Simulation summary

According to LDA, wurtzite GaN doped with 8.33% Yb on the cation sites (0 GPa, Ga<sub>44</sub>Yb<sub>4</sub>N<sub>48</sub> quasirandom supercell, single configuration) (remark: not checked against measurements) has a static k value perpendicular to the c-axis at fixed strain of 10.06 and a κ<sub>33</sub> (static, fixed strain) of 11.39.